Calculated properties

monoclinic CsEuP4O12 in P2_1/c by r2SCAN meta-GGA → electron effective mass for density of states calculations 17 m_e, N_c at 300 K 1.8e+21 per cm³, gap to the next-higher conduction band in the same spin channel 0.00 eV, spin splitting between the conduction band edges 3.79 eV, effective hole mass 27 m_e, m_dh* 7.7 m_e
CaPO3 in P21/c by r2SCAN meta-GGA → electron effective mass for density of states calculations 1.8 m_e, N_c at 300 K 6.3e+19 per cm³, energy distance from the lowest conduction band to the next 0.07 eV, effective hole mass 2.1 m_e, m_dh* 4.2 m_e, VB effective density of states at 300 K 2.2e+20 per cm³
trigonal S in P3_221 by r²SCAN+rVV10 → electron effective mass for density of states calculations 2.0 m_e, N_c at 300 K 7.2e+19 per cm³, energy distance from the lowest conduction band to the next 0.24 eV, effective hole mass 1.7 m_e, m_dh* 3.0 m_e, VB effective density of states at 300 K 1.3e+20 per cm³
triclinic NaBi3O2(PO4)2 in P1 by r2SCAN meta-GGA → electron effective mass for density of states calculations 1.4 m_e, N_c at 300 K 4.1e+19 per cm³, energy distance from the lowest conduction band to the next 0.46 eV, effective hole mass 3.1 m_e, m_dh* 6.4 m_e, VB effective density of states at 300 K 4e+20 per cm³
monoclinic K2U2O7 in P2_1/c by r2SCAN meta-GGA → electron effective mass for density of states calculations 10 m_e, N_c at 300 K 8.2e+20 per cm³, energy distance from the lowest conduction band to the next 0.00 eV, effective hole mass 3.3 m_e, m_dh* 3.4 m_e, VB effective density of states at 300 K 1.5e+20 per cm³
trigonal LaGeSbO6 in P312 by r2SCAN meta-GGA → electron effective mass for density of states calculations 0.50 m_e, N_c at 300 K 8.9e+18 per cm³, energy distance from the lowest conduction band to the next 0.95 eV, effective hole mass 3.4 m_e, m_dh* 12 m_e, VB effective density of states at 300 K 1e+21 per cm³
trigonal Ba3Ge6O12N2 in P-3 by r2SCAN meta-GGA → electron effective mass for density of states calculations 0.42 m_e, N_c at 300 K 6.7e+18 per cm³, energy distance from the lowest conduction band to the next 1.93 eV, effective hole mass 3.7 m_e, m_dh* 3.8 m_e, VB effective density of states at 300 K 1.9e+20 per cm³
tetragonal Cs2NpO2Cl4 in I4/mmm by r²SCAN+rVV10 → electron effective mass for density of states calculations 13 m_e, N_c at 300 K 1.2e+21 per cm³, gap to the next-higher conduction band in the same spin channel 0.00 eV, spin splitting between the conduction band edges 0.42 eV, m_dh* 27 m_e, VB effective density of states at 300 K 3.5e+21 per cm³